Within PBEsol, the band of the O-H stretch of weakly hydrogen-bonded OH bonded to Si (the lower in wavenumber of 2 such; 2 modes per cell) at the reacting site before the step O-H* + Mo(NtBu)2(NMe2)2 → O-Mo(NtBu)2(NMe2)* + HNMe2 on Q³ α-cristobalite SiO2(101) surface (4.9 SiOH nm⁻²) (in-plane cell area of 1.6 nm²) (remark: such values missed their lab check in r2SCAN+rVV10) is found to have a harmonic wavenumber (intensity-weighted mean) of 3492 cm-1. An O atom (bonded to 2 Ga and 1 Zn; 3.21 Å from the defect) at interstitial H (charge -1; as a hydroxyl; nearest metals Ga at 2.4 Å, Ga at 2.5 Å, In at 2.5 Å, Ga at 3.3 Å and Ga at 3.5 Å) in amorphous In-Ga-Zn oxide (In:Ga:Zn = 1:4:1) was studied in HSE06 on r2SCAN geometries (remark: such values missed their lab check; a learned potential made the glass; the structure isn't a minimum in HSE06; metals trap two of the electrons, and in HSE06 such forms are almost never as stable as charge +1; includes a lasting rearrangement of the glass), where its quadrupole coupling C_Q of ¹⁷O equals 3.13 MHz. Within ωB97X-D3(BJ), the initial complex formed between Al(CH3O)2Cl and CH3OH in the gas phase before protolytic cleavage to Al(CH3O)3 and HCl (spin multiplicity 1) is found to have a Al-Cl distance (bond that the reaction breaks) of 2.14 Å, a Al-Cl Mayer bond order (bond that the reaction breaks) of 1.07, a H-O distance (bond that the reaction breaks) of 0.97 Å, a H-O Mayer bond order (bond that the reaction breaks) of 0.93, a Al-O distance (bond that the reaction forms) of 1.91 Å and a Al-O Mayer bond order (bond that the reaction forms) of 0.56. A surface Hf atom (bonded to 6 O, and to Cl of the adsorbate; 1.3 Å below the adsorbate-free surface's top heavy atom; one of 2 alike) beside intact adsorbed MoOCl4 on clean m-HfO2(-111) (adsorption density 0.76 nm⁻²) was studied in HSE06 ΔSCF on r2SCAN+rVV10 geometries (remark: its lab check passed, but had no case like this; its calibration, in a metal, may not carry over; less sure for a transition metal in a compound), where its core-level Hf 4f7/2 binding energy (from the vacuum level of the adsorbate-free surface, calibrated to one measured line) equals 21.62 eV. Within DD-PBE0 on HSE06 geometries, Sn at the Ga position neighboring Ca at the Ga position (Sn_Ga–Ca_Ga) in wurtzite GaN (space group P63mc) (charge +1, spin 1/2, about C1 symmetry, nucleus: Sn with 4 N at 2.00 to 2.05 Å, part of the defect, 4.9 Å from the atom with the most spin) is found to have a net spin on the atom (in its Voronoi cell) of 0.000 electrons. Within collision theory for hard spheres 5 Å across, the gas-phase ligand exchange InH2Cl + AlH3 → InH3 + AlH2Cl (remark: not checked against measurements; no saddle was found, and the real rate may be far lower) is found to have a log10 of an upper bound on the rate constant in cm³ molecule⁻¹ s⁻¹ (100 °C, high-pressure limit) of -9.4, a log10 of an upper bound on the rate constant in cm³ molecule⁻¹ s⁻¹ (200 °C, high-pressure limit) of -9.3, a log10 of an upper bound on the rate constant in cm³ molecule⁻¹ s⁻¹ (300 °C, high-pressure limit) of -9.3 and a log10 of an upper bound on the rate constant in cm³ molecule⁻¹ s⁻¹ (400 °C, high-pressure limit) of -9.2. Within RPBE on r2SCAN geometries, the recoil ejection of SiH from the surface of (0001)-oriented 4H-SiC surface bearing one H per top Si atom (kick 25° from the outward normal at a random open azimuth to the group SiH as a whole, which has 3 Si-C bonds to the surface and whose Si lies 1.49 Å below the highest atom, 0.98 nm² cell at 0 K) (remark: not checked against measurements) is found to have a frozen-atom removal energy (to take neutral SiH far away with every atom frozen) of 9.41 eV. Within PBEsol, calcium diffusion along the Σ5 (210)[001] symmetric tilt grain boundary in fcc rhodium (remark: the same calculation in r2SCAN missed its lab check) is found to have a segregation energy from its most stable site in bulk Rh (negative if bound) of -1.93 eV. An N atom (bonded to 1 Si at 1.89 Å, 1 Al at 1.96 Å and 2 Ga at 1.97 Å; bonded to the added Si; 1.3 Å into the Al0.25Ga0.75N from the interface at the metal face (0001) of Al0.25Ga0.75N) at a Ga dangling bond (backed by three N) with Si in place of the Ga (charge 0; 0.5 Å into the Al0.25Ga0.75N from the interface at the metal face (0001) of Al0.25Ga0.75N) in a stack of SiO2 on the polar faces of Al0.25Ga0.75N was studied in HSE06 (remark: one small model of the interface), where its intrinsic-atomic-orbital (IAO) charge of N (ground state) equals -0.92 e. Within PBEsol on r2SCAN+rVV10 geometries, the short-circuited TiN(111)/wz-Al0.67Sc0.33N(0001)/TiN(111) heterostructure with each electrode terminated by its Ti plane (8 cation planes thick, ordered alloy with zigzag chains of the rarer cation, rock-salt TiN strained to fit the film, abrupt single-domain model, with 1 N removed and 1 O added for each outermost cation at its top interface, polarized away from the top interface) (remark: the same calculation in HSE06 missed its lab check; the electrode is strained by up to 5.6%) is found to have an electron barrier (interface that the polarization points away from) of 0.83 eV, an electron barrier (interface that the polarization points toward) of 1.49 eV, a hole barrier (interface that the polarization points away from) of 2.08 eV and a hole barrier (interface that the polarization points toward) of 1.43 eV. H at the fcc Cu Σ13(510)[001] STGB (interstitial site, solute coverage 3.07 atoms/nm²) was studied in LAK + Landauer transport (remark: the same calculation in r2SCAN missed its lab check on pure metals' clean boundaries; may not be converged), where its specific resistance added to the clean boundary's equals 0.086 fΩ m², its specific resistance equals 0.202 fΩ m², its mean electron reflection probability equals 18.5 % and its Landauer conductance per area equals 0.9178 ×10¹⁵ S/m². Within PW6B95-D3(BJ)//ωB97X-D3(BJ), SiCl3F + HF → SiCl2F2 + HCl (gas-phase protonolysis) is found to have a reaction enthalpy at 298 K of -53.0 kJ/mol. Within PBEsol on r2SCAN geometries, interstitial Fe (Fe_i) diffusion in Zr (space group P63/mmc) (remark: not checked against measurements; activation energies built on it missed their lab check) is found to have a migration barrier (along [001]) of 0.36 eV and a migration barrier (in all three dimensions) of 0.36 eV. the reaction RuCp2* → Ru(Cp)* + (Cp)* on Ru(0001) precovered with 10.1 O per nm² (in-plane cell area 1.59 nm²) was studied in harmonic transition-state theory on RPBE//rev-vdW-DF2 (remark: DFT didn't follow the whole path; may be too fast, as any rise to the separated fragments isn't counted; the reactant is unbound in this method, so this means little), where its log10 of the forward rate constant in s⁻¹ (200 °C) equals -11.6, its log10 of the forward rate constant in s⁻¹ (300 °C) equals -7.2 and its log10 of the forward rate constant in s⁻¹ (400 °C) equals -4.1. Within HSE06, a Pt interstitial defect (Pt_i) in yttrium aluminum nitride (YAl3N4) (space group Cm) (ordered alloy) (remark: this charge state isn't settled) is found to have a distance from the Pt atom to its nearest neighbour, N (charge +4) of 2.17 Å, a distance from the Pt atom to its nearest neighbour, N (charge +2) of 1.86 Å, a distance from the Pt atom to its nearest neighbour, N (charge +1) of 1.89 Å, a distance from the Pt atom to its nearest neighbour, N (charge 0) of 1.96 Å and a distance from the Pt atom to its nearest neighbour, Al (charge -3) of 2.33 Å. Within rev-vdW-DF2, the reaction Ni(CH2CHCH2)Cp(g) + 4 SiH2I2(g) → NiSi2(s) + CpH(g) + 2 SiI4(g) + 3/2 C2H2(g) + 9/2 H2(g) (remark: this method missed its lab check, putting depositions too far uphill) is found to have an electronic reaction energy of 1.52 eV, a reaction free energy with each gas at 1 bar (200 °C) of -0.86 eV, a reaction free energy with each gas at 1 bar (300 °C) of -1.29 eV and a reaction free energy with each gas at 1 bar (400 °C) of -1.72 eV. Within PW6B95-D3(BJ)//ωB97X-D3(BJ), the reactant complex of the gas-phase ligand exchange PtF6 + SiH2Cl2 → PtHF5 + SiHCl2F (triplet) (remark: not checked against measurements; strong spin-orbit coupling is left out) is found to have an enthalpy at 298 K relative to the separated reactants of -15.9 kJ/mol. Within ωB97M-V/SMD//B3LYP-D4 with 12 explicit outer waters, aqueous-phase [Au(C5H7O2)(OH)]− (linear, singlet, ligand bound by 1 C; ligand, in any protonation state: acetylacetonate) is found to have a total intrinsic atomic orbital charge on the outer waters of -0.46 e. Si-C bond cleavage of the SiF3-CH2F cluster by the OH⁻ anion in aqueous solution (pristine or plasma-exposed low-k film model) (3 additional explicit water molecules, 1 M etchant, associative mechanism) was studied in ωB97M-V/SMD//B3LYP-D4 (remark: this method missed its lab check), where its Gibbs energy of the reactant complex relative to the separated reactants (25 °C) equals 28.4 kJ/mol, its Gibbs energy of the intermediate relative to the separated reactants (adduct, 25 °C) equals -83.8 kJ/mol, its Gibbs energy of the second transition state relative to the separated reactants (Si-O forms, Si-C breaks and H transfer, 25 °C) equals 52.6 kJ/mol and its Gibbs energy of the product complex relative to the separated reactants (25 °C) equals -185.3 kJ/mol. the encounter complex of Ru(CH2CHCH2)2 and H2O en route to the oxidative-addition product RuH(CH2CHCH2)2(OH) in the gas phase (spin multiplicity 1) was studied in PBE0-D3(BJ)//ωB97X-D3(BJ) (remark: not checked against measurements), where its enthalpy at 298 K relative to the separated reactants equals -53.0 kJ/mol. An As vacancy defect neighboring O at the As position (Vac_As–O_As) in zinc-blende GaAs (spin magnetic moments of 0 and 1 μB in charge states 0 and -1, respectively) was studied in DD-r2SCAN (remark: one charge is never the lowest (negative U); the same atoms are lower as another defect; such values missed their lab check), where its vertical photoionization energy (electron release from charge -1) equals 0.55 eV and its vertical emission energy if radiative (hole capture at charge -1) equals 0.79 eV. Sc at the Mg position neighboring B at the Mg position (Sc_Mg–B_Mg) in periclase (MgO) (charge -1, spin 1/2, about Cs symmetry, nucleus: O with 5 Mg at 2.05 to 2.21 Å and 1 Sc at 2.13 Å, 2.96 Å from the atom with the most spin) was studied in DD-PBE0 on HSE06 geometries, where its isotropic ¹⁷O hyperfine coupling a equals -18.7 MHz, its axial ¹⁷O hyperfine coupling b (A∥ = a + 2b) equals -4.31 MHz, its quadrupole coupling eQVzz/h of ¹⁷O equals -1.26 MHz and its net spin on the atom (in its Voronoi cell) equals 0.032 electrons. the second transition state in the aqueous cleavage of the Si-Ge bond of Si(GeH3)2(OH)-GeH3 (a cluster model of SiGe) by F⁻ with NH4⁺ (3 further explicit waters, etchant at 1 mol/L, its parts already together, associative path; at this point: Si-Ge breaks) was studied in ωB97M-V/SMD//B3LYP-D4, where its Si-Ge Wiberg bond order (bond to the leaving group) equals 0.32, its intrinsic atomic orbital charge on the central Si equals 1.08 e and its intrinsic atomic orbital charge on the leaving Ge equals -0.24 e. Within r2SCAN, an O atom (bonded to 4 In; 2.44 Å from the defect) at an O vacancy (charge +2; the missing O was bonded to 3 In and 1 Ga; nearest metals Ga at 1.8 Å, In at 2.1 Å, In at 2.1 Å, In at 2.6 Å and Ga at 3.8 Å) in In-Ga-O in the amorphous phase (In:Ga at. ratio 2:1) (remark: such values missed their lab check; a learned potential made the glass; includes a lasting rearrangement of the glass) is found to have a quadrupole coupling C_Q of ¹⁷O of -1.71 MHz and a field-gradient asymmetry η of 0.82. the reaction ScCp2Cl* → ScCpCl* + (Cp)* on Al/Sc-terminated Al3Sc(111) precovered with 10.3 H per nm² (in-plane cell area 2.03 nm²) was studied in harmonic transition-state theory on optB88-vdW//rev-vdW-DF2 (remark: the same calculation in rev-vdW-DF2 missed its lab check on clean surfaces' barriers; any barrier to entering the layer is left out; DFT didn't follow the whole path; may be too fast, as any rise to the separated fragments isn't counted), where its log10 of the reaction probability per collision from the gas (300 °C, if the layer doesn't block it) equals -2.3. In on Al's site near the interface of Al2O3 on As-terminated In0.5Ga0.5As(001) (5.1 Å into amorphous Al2O3 from interface 1, the upper As-terminated In0.5Ga0.5As(001) face against Al2O3, site bonded to 5 O) was studied in r2SCAN (remark: one site in one model; one charge is only metastable; the glass itself may hold the carrier; includes a wider rearrangement of the stack; not converged with the cell's size; the same calculation in HSE06 missed its lab check), where its transition level above valence band of In0.5Ga0.5As (0/-1) equals 0.92 eV and its transition level above valence band of In0.5Ga0.5As (0/-2) equals 0.56 eV. Within PBEsol on HSE06 geometries, an Ir interstitial defect (Ir_i) in β-Si3N4 (charge +2, spin 1/2, about Ci symmetry, nucleus: N with 3 Si at 1.78 to 1.81 Å and 1 Ir at 2.26 Å, 2.26 Å from the atom with the most spin, mean of 2 alike) is found to have an isotropic ¹⁴N hyperfine coupling a of 2.72 MHz, an axial ¹⁴N hyperfine coupling b (A∥ = a + 2b) of 0.48 MHz, a quadrupole coupling eQVzz/h of ¹⁴N of 0.91 MHz and a net spin on the atom (in its Voronoi cell) of 0.005 electrons. An O atom (bonded to 3 Ga; to 1 In and 2 Ga without the defect; 3.47 Å from the defect) at interstitial H (charge +1; as a hydroxyl; nearest metals Ga at 2.3 Å, Ga at 2.7 Å, In at 2.7 Å, Ga at 2.8 Å and Ga at 2.9 Å) in amorphous In-Ga oxide (In:Ga = 1:2) was studied in LAK on r2SCAN geometries (remark: such values missed their lab check; a learned potential made the glass; includes a lasting rearrangement of the glass), where its quadrupole coupling C_Q of ¹⁷O equals 4.34 MHz. An N atom (bonded to N and C) of intact adsorbed benzotriazole on pristine (101) facet of anatase TiO2 (adsorption density 0.86 nm⁻²) was studied in PBEsol ΔSCF on r2SCAN+rVV10 geometries (remark: its lab check passed, but had no case like this), where its core-level N 1s binding energy (from the vacuum level of the adsorbate-free surface, calibrated to one measured line) equals 405.00 eV. Within rev-vdW-DF2, the reaction HfCpCl3* → Hf(cyclo[CCHCHCHCH])Cl3* + H* on Si-terminated HfSi(210) (axes b < c < a) (remark: the barrier may be too low, as DFT didn't follow the whole path) is found to have a C-H distance in the transition state (breaking bond) of 1.59 Å, a magnitude of the transition state's imaginary frequency (rigid slab) of 790 cm-1, a net Bader charge on the adsorbate in the transition state of -1.10 e and a zero-point correction to the forward barrier of -0.19 eV. A F vacancy defect neighboring Y at the Ca position (Vac_F–Y_Ca) in alpha-CaF2 (charge 0, atom: F with 1 Y at 2.32 Å and 3 Ca at 2.40 to 2.41 Å, 2.3 Å from the defect) was studied in r2SCAN ΔSCF (remark: such values missed their lab check, which had only other elements), where its core-level F 1s binding-energy shift (relative to the perfect crystal) equals 0.22 eV, its initial-state part of the F 1s shift (relative to the perfect crystal) equals 0.39 eV and its final-state (screening) part of the F 1s shift (relative to the perfect crystal) equals -0.17 eV. Within r2SCAN, an O atom (bonded to 4 Ga; to 3 Ga without the defect; 3.25 Å from the defect) at interstitial H (charge -1; as a hydroxyl; nearest metals Ga at 2.3 Å, Ga at 2.5 Å, Ga at 2.6 Å, Zn at 2.7 Å and Ga at 2.9 Å) in Ga-Zn-O in the amorphous phase (Ga:Zn at. ratio 5:1) (remark: not checked against measurements; a learned potential made the glass; metals trap two of the electrons; without the cell's charged background, about 0.2 eV higher per unit of positive charge; with the core hole its sign may differ) is found to have an initial-state O 1s binding-energy shift (relative to its element's mean in the defect-free film) of 0.14 eV and an initial-state O 1s binding-energy shift (relative to the same atom without the defect) of -0.33 eV.